Within DFT-r2SCAN, H at an interstitial site in a-InGaZnO4 (q = -1, d(H–In) = 1.80 Å, d(H–Zn) = 1.94 Å, d_min(H···O) = 2.78 Å) (remark: a learned potential made the glass; this method's wavenumbers just missed their lab check) is found to have a highest harmonic wavenumber of H of 1493 cm-1 and a Bader charge of H of -0.41 e. Within B2GP-PLYP-D3(BJ)//ωB97X-D3(BJ), the gas-phase dissociative electron attachment e⁻ + Si(OH)2(OEt) → Si(OH)2 + OEt⁻ (remark: not checked against measurements) is found to have a thermochemical threshold energy at 0 K of 1.27 eV. interstitial H in amorphous In-Ga-O with an In/Ga atomic ratio of 1/5 (hydroxyl form, q = +1, O bound to Ga/In at 1.88/2.14 Å, next-closest O to H 2.0 Å away) was studied in DFT-r2SCAN (remark: a learned potential made the glass; this method's wavenumbers just missed their lab check), where its harmonic O-H stretch wavenumber equals 3599 cm-1, its O-H bond length equals 0.973 Å and its Bader charge of H equals 0.62 e. Within transition-state theory on rev-vdW-DF2//r2SCAN+rVV10, the reaction Hf(MeCp)2Me(OMe) → Hf(MeCp)2(OMe)* + Me* (Hf(MeCp)2Me(OMe) = methoxo(methyl)bis(methylcyclopentadienyl)hafnium) on a-HfO2 slab with 6.7 surface OH per nm² (1.19 nm² periodic slab, gas held at 10 Pa) (remark: this method missed its lab check on sticking probabilities; a lower path may exist; one patch of a glass that a learned potential made; other bonds change too; with estimated vibrations) is found to have a log10 of the rate constant of the reaction from the adsorbed state in s⁻¹ (250 °C) of -5.1.